Calculated properties

- TiMoSi (space group Ima2), Ge substituting for Si, 1 in 8: MACE-MPA-0 (machine-learned potential) substitution energy 0.73 eV
- GeSi15 (space group P3m1), P substituting for Si (site 1 of 15), 1 in 45: rSCAN (remark: doubtful: it includes the strain energy of another functional's geometry) substitution energy 0.36 eV
- 3R-WS2 (space group R3m, no. 160), P substitutional on S (P(S)) (site 1 of 2), site fraction 1/24: r2SCAN+D3(BJ) substitution energy 1.86 eV
- ZnMg5O6 (space group C2/m, no. 12), F substitutional on O (F(O)) (next to 4 Mg and 2 Zn), site fraction 1/12: DFT-PBEsol substitution energy 1.65 eV